First-principles data

MgMn2WO6 (space group P21/c)
functional: r²SCAN+U
⟨q_Bader⟩(Mg): 1.77 e
⟨q_Bader⟩(Mn): 1.55 e
⟨q_Bader⟩(W): 3.21 e
⟨q_Bader⟩(O): -1.35 e

IrY2Zn (space group #11)
functional: DFT (r2SCAN)
⟨q_Bader⟩(Y): 1.59 e
⟨q_Bader⟩(Ir): -2.35 e
⟨q_Bader⟩(Zn): -0.83 e

Cl6CoLi4 (space group #9)
functional: r²SCAN+U
⟨q_Bader⟩(Li): 0.91 e
⟨q_Bader⟩(Co): 1.21 e
⟨q_Bader⟩(Cl): -0.81 e

Co2Mg3Nd4 (space group #10)
functional: DFT (r2SCAN)
⟨q_Bader⟩(Nd): 0.89 e
⟨q_Bader⟩(Mg): -0.07 e
⟨q_Bader⟩(Co): -1.68 e

As2Ca2NRu2 (space group #12)
functional: DFT (r2SCAN)
⟨q_Bader⟩(Ca): 1.42 e
⟨q_Bader⟩(Ru): 0.01 e
⟨q_Bader⟩(As): -0.78 e
⟨q_Bader⟩(N): -1.31 e

Au2Pd5Pt5 (space group #2)
functional: DFT (r2SCAN)
⟨q_Bader⟩(Pd): 0.12 e
⟨q_Bader⟩(Pt): -0.10 e
⟨q_Bader⟩(Au): -0.04 e

C12H16Cl2CuN4O8 (space group #2)
functional: r²SCAN+rVV10
⟨q_Bader⟩(N): -1.23 e
⟨q_Bader⟩(H): 0.18 e
⟨q_Bader⟩(Cu): 1.11 e
⟨q_Bader⟩(C): 0.22 e
⟨q_Bader⟩(O): -1.06 e
⟨q_Bader⟩(Cl): 3.32 e

Ca2Ga7Rh (space group #115)
functional: DFT (r2SCAN)
⟨q_Bader⟩(Ca): 1.39 e
⟨q_Bader⟩(Rh): -0.91 e
⟨q_Bader⟩(Ga): -0.27 e